First-principles data

BClBrI (P2_1/m, No. 11), (010) biaxial strain, ε = +1%
functional: evGW0@r2SCAN
computed E_gap: 6.73 eV

zinc-blende GaN
functional: GLLB-SC
computed E_gap: 3.00 eV
experiment: band gap = 3.28 eV (zinc blende, direct)

Li2TiN2 (P-3m1, No. 164)
functional: r2SCAN+SOC
computed E_gap: 1.18 eV

Sr2Rh2GeSi (P4mm)
functional: DFT-HSE06
computed E_gap: 0.00 eV

Sr2Te3 (P-1, No. 2), at the lattice parameters of Sr2Se3
functional: HISS
computed E_gap: 1.01 eV

PbS (Cmcm, No. 63), at 8 GPa
functional: DFT-HSE06
computed E_gap: 1.32 eV
experiment: PbS (phase not stated) at ambient pressure: band gap = 0.41 eV (direct, bulk)

Mg5Ni6Al (Immm, No. 71), at the lattice parameters of Mg5Pt6Al
functional: DFT-r2SCAN
computed E_gap: 0.00 eV

BaCdSbF (P4/nmm, No. 129)
functional: HSE06@PBE
computed E_gap: 0.84 eV

FePS4 (C2/m, No. 12), at the lattice parameters of FePSe4
functional: DFT-HSE06
computed E_gap: 1.13 eV

TaNb2VN4 (Pmm2, No. 25)
functional: DFT-HSE06
computed E_gap: 0.00 eV

Co5Al7 (Amm2, No. 38), [100]–[010] shear strain: +3%
functional: DFT-HSE06
computed E_gap: 0.00 eV

Na2Li2MgZnTe4 (Cm), +1.2% uniaxial strain along [010]
functional: PBE0
computed E_gap: 2.62 eV